| compound | symmetry | system | theory | remark | result |
|---|---|---|---|---|---|
| Co15Mn | Pm-3m, cubic | - | SevenNet-l3i5 (machine-learned potential) | - | elastic constant C11 112.7 GPa; elastic constant C12 122.8 GPa; elastic constant C44 146.3 GPa |
| Ti3Ru | Pm-3n | - | GGA-PBEsol | doubtful: the cell is unstable against strain in DFT | elastic constant C11 154.6 GPa; elastic constant C12 171.5 GPa; elastic constant C44 -257.4 GPa |
| MnBaP | P4/nmm, tetragonal | - | SevenNet-0 (machine-learned potential) | - | elastic constant C11 71.43 GPa; elastic constant C12 20.77 GPa; elastic constant C13 2.30 GPa; elastic constant C33 7.61 GPa; elastic constant C44 -0.09 GPa |
| SnInAg | R3m, rhombohedral | - | PET-OMAD-S (machine-learned potential) | doubtful: it relaxed to a cell whose proportions differ from the given one's by over 8% | elastic constant C11 64.59 GPa; elastic constant C12 51.79 GPa; elastic constant C13 56.79 GPa; elastic constant C33 73.24 GPa; elastic constant C44 -2.42 GPa |
| AlGa2BiN4 | I-4, tetragonal | - | r²SCAN | doubtful: the cell is unstable against strain in DFT | elastic constant C11 233.2 GPa; elastic constant C12 126.5 GPa; elastic constant C13 132.1 GPa; elastic constant C33 202.2 GPa; elastic constant C44 -12.27 GPa |
| AgLaSeTe | R-3m, rhombohedral | - | MACE-MPA-0+D3(BJ) (machine-learned potential) | - | elastic constant C11 69.84 GPa; elastic constant C12 49.70 GPa; elastic constant C13 35.62 GPa; elastic constant C33 60.53 GPa; elastic constant C44 -96.47 GPa |
| Mg | Im-3m, cubic | - | PET-OMat-S (machine-learned potential) | - | elastic constant C11 32.50 GPa; elastic constant C12 35.84 GPa; elastic constant C44 31.01 GPa |
| CoAl2 | I4/mmm | - | HSE | doubtful: differences from other cells or methods may come from unequal k-meshes, smearings or other settings | elastic constant C11 137.6 GPa; elastic constant C12 225.1 GPa; elastic constant C13 121.1 GPa; elastic constant C33 222.1 GPa; elastic constant C44 156.8 GPa |
| CuAgBr6 | R-3, rhombohedral | - | SevenNet-l3i5 (machine-learned potential) | doubtful: it relaxed to a cell whose proportions differ from the given one's by over 8% | elastic constant C11 15.68 GPa; elastic constant C12 12.63 GPa; elastic constant C13 12.88 GPa; elastic constant C33 22.92 GPa; elastic constant C44 -13.06 GPa |
| TaFe6Cd | P4/mmm | - | PET-OMat-S (machine-learned potential) | - | elastic constant C11 100.2 GPa; elastic constant C12 145.0 GPa; elastic constant C13 93.67 GPa; elastic constant C33 185.5 GPa; elastic constant C44 44.63 GPa |
| Pt2NiCo2 | R3m, rhombohedral | on the lattice of Co2NiAl2 | PET-OMat-S (machine-learned potential) | - | elastic constant C11 480.8 GPa; elastic constant C12 246.7 GPa; elastic constant C13 157.8 GPa; elastic constant C33 421.5 GPa; elastic constant C44 30.59 GPa |
| Sr2CdSeO6 | Fm-3m | on the lattice of Ba2CdSeO6 | SevenNet-0 (machine-learned potential) | - | elastic constant C11 140.4 GPa; elastic constant C12 58.67 GPa; elastic constant C44 -7.19 GPa |
| Au3PdNi8 | P-6m2, hexagonal | - | PET-OMat-S (machine-learned potential) | - | elastic constant C11 179.6 GPa; elastic constant C12 268.3 GPa; elastic constant C13 67.86 GPa; elastic constant C33 354.9 GPa; elastic constant C44 5.90 GPa |
| ScAl6BN8 | P3m1 | - | PET-OMat-S (machine-learned potential) | - | elastic constant C11 215.5 GPa; elastic constant C12 235.2 GPa; elastic constant C13 97.92 GPa; elastic constant C33 377.9 GPa; elastic constant C44 63.07 GPa |
| ZnPt2CaGe | P4/nmm, tetragonal | on the lattice of CaPt2ZnSi | PET-OMat-S (machine-learned potential) | - | elastic constant C11 135.6 GPa; elastic constant C12 84.32 GPa; elastic constant C13 130.7 GPa; elastic constant C33 174.3 GPa; elastic constant C44 31.57 GPa |
| Cd2ZnTi | P4/mmm, tetragonal | - | HSE | doubtful: differences from other cells or methods may come from unequal k-meshes, smearings or other settings | elastic constant C11 96.64 GPa; elastic constant C12 103.7 GPa; elastic constant C13 66.84 GPa; elastic constant C33 124.5 GPa; elastic constant C44 53.80 GPa |